Computed values

* amorphous InGaZnO4, In atom (with a share of the trapped electrons; neighbours O at 2.17, 2.22 and 2.23 Å; nearest metal Zn at 2.58 Å; 1.42 Å from the defect) at an O vacancy holding one H (charge -1; as H on metal; the missing O was bonded to 1 In and 3 Zn; nearest metals In at 1.4 Å, Zn at 2.2 Å, Zn at 2.4 Å, Zn at 3.0 Å and In at 3.2 Å): r²SCAN ΔSCF (remark: not checked against measurements; a learned potential made the glass; metals trap two of the electrons, and in HSE06 such forms are almost never as stable as charge +1; includes a lasting rearrangement of the glass; without the cell's charged background, about 0.2 eV higher per unit of positive charge) core-level In 3d binding-energy shift (relative to its element's mean in the defect-free film) -0.33 eV